Simulation summary

formula & symmetry & system & functional & remark & total magnetic moment change ΔM upon vacancy formation [Bohr magnetons] \\
\hline
Ni12Pt3Al & P4/mmm & neutral Ni vacancy & r²SCAN & - & -0.41 \\
Nb2AlC MAX phase & P63/mmc & neutral V_Al defect & PBEsol & - & 0.00 \\
CaVSi2O6 & C2/c & neutral Vac_O defect & r²SCAN+U & - & 0.00 \\
Cu2ZnIn2S5 & Cm & neutral V_Zn defect & r²SCAN & - & 0.49 \\
SrCu2GeS4 & I-42m & neutral Cu vacancy & r²SCAN & - & 0.00 \\
Mg2NiNb2O8 & C2/c & neutral V_O defect & r²SCAN & - & -2 \\
PdAsS & P213 & neutral V_As defect & r²SCAN & - & 0.00 \\
perovskite NdCu3Mn4O12 & Im-3 & neutral O vacancy & r²SCAN & 4f moments left out & 2 \\
MnFeGaO4 & Imma & neutral V_O defect & r²SCAN & - & 2 \\
Sc2SiSe & R-3m & neutral V_Se defect & r²SCAN+rVV10 & - & 1.05 \\
Li7Ti11O24 & C2/m & neutral V_O defect & r²SCAN & - & 0.72 \\
La2Bi2Ti3O12 & Pc & neutral V_O defect & r²SCAN & - & 0.00 \\
V3GeC & Cmcm & neutral Vac_C defect & r²SCAN & - & 0.00 \\
c-zirconium dioxide & - & neutral V_O defect & r²SCAN & - & 0.00 \\
2H delafossite cuprous aluminate & - & neutral V_O defect & HSE06 & - & 0.00 \\
Pd3Pb & Pm-3m & neutral V_Pd defect & PBEsol & - & 0.00 \\
La3PtSn & Pnma & neutral V_Sn defect & r²SCAN+rVV10 & - & -0.80 \\
MgIrSn & F-43m & neutral V_Mg defect & r²SCAN & - & 0.00 \\
VSi2O6 & C2/c & neutral Vac_V defect & r²SCAN+U & - & -5 \\
Cr2TeO6 & P42/mnm & neutral Cr vacancy & r²SCAN+U & - & 0.00 \\
YTaGe & P4/nmm & neutral V_Ta defect & r²SCAN & - & -1.11 \\
InAlN2 & P21 & neutral V_Al defect & r²SCAN & - & 1 \\
MgCd2ZnTe4 & I-4 & neutral V_Cd defect & r²SCAN+rVV10 & - & 0.00 \\
Ca2PdGa3 & Cm & neutral V_Pd defect & r²SCAN & - & 0.00 \\